Simulation summary

We ran optB88-vdW on AlB3P3As (space group Pm, no. 6) and found that its heat of formation is -0.20 eV per atom.
When InAl4Sb5 (space group I-4m2, no. 119) ((001) in-plane biaxial strain of -2.4%, no out-of-plane cell relaxation) is calculated with DFT (PBEsol) (remark: doubtful), the static dielectric constant is 13.6.